r2SCAN meta-GGA run on V_O in a-In-Zn-O (In:Zn = 1:1), 162-atom sample no. 1 (remark: a learned potential made the glass; not checked against measurements) finished: average relative energy across all O sites, each only locally relaxed, with the most stable configuration found as zero, charge +2 = 1.30 eV, σE over all O sites (q = +2, each only locally relaxed) = 0.53 eV